Compound & Symmetry & Case & Functional & Remark & Result \\
\hline
Ag$_2$Hf & P4/nmm & - & HSE06 hybrid DFT & - & lowest zone-center optical phonon frequency (negative if imaginary) 63.93 cm-1 \\
O$_7$Pb$_2$Sb$_2$ & C2/m & - & DFT-LDA & doubtful & CBM effective mass 0.50 m0 \\
Cs$_2$O$_3$Pb$_2$ & R$\bar{3}$m & - & r2SCAN+rVV10 & - & E$_{form}$ -1.42 eV per atom \\
InPd$_3$ & Pmm2 & at the lattice parameters of Pd$_3$Ag & PBEsol+DMFT & - & max. long-lived d moment (PM state) 0.032 μ_B; largest instantaneous d-electron local moment 0.711 μ_B; quasiparticle mass enhancement 1.056 \\
AgAu$_2$CuIn & P3m1 & - & DFT (PBEsol) & without LO-TO splitting & highest phonon wavenumber at q = 0 (without LO–TO splitting) 189 cm-1 \\
Mg$_2$O$_6$SrTe & R$\bar{3}$ & - & r2SCAN meta-GGA & - & a-axis length 5.563 angstrom; unit-cell edge length c 14.20 angstrom; ρ 4.709 g/cm3; mean nearest-neighbour (NN) spacing 2.002 angstrom; shortest Sr nearest-neighbour distance 2.480 angstrom; maximum distance from Sr to its first-shell neighbors 2.480 angstrom \\
AuInPd$_2$ & Pmm2 & - & DFT (PBEsol) & - & density of states N(E) averaged over approximately E$_F$ ± 0.2 eV 0.368 states/eV per atom; average v$_F$ 6.932 10⁵ m/s; G$_{VRH}$ 36.65 GPa; Young's modulus (Voigt–Reuss–Hill average) 101.9 GPa; unscreened plasma energy averaged over polarisation directions 6.042 eV; orientation-averaged ρλ product 11.37 10⁻¹⁶ Ω m² \\
Nb4W5 & P-3m1 & - & PET-OMat-S (machine-learned potential) & - & B$_0$ 233 GPa \\